The etch step (*Ge)SiF3 → *GeF + SiF2(g) (SiF2 leaving; once the site has reacted with 2 F2; Ge in place of three of the site's Si neighbours) on Si(100)-(2×1), with one F on each dimer atom (1.18 nm² cell) was studied in RPBE//r2SCAN+rVV10 (remark: r2SCAN+rVV10 missed its lab check on barriers; a higher saddle may lie on the way; the saddle may be that of another motion), where its reaction barrier equals 2.17 eV, its barrier for the reverse step, starting from an intermediate equals 1.09 eV and its overall barrier including desorption (largest rise from any state to a later one) equals 2.28 eV.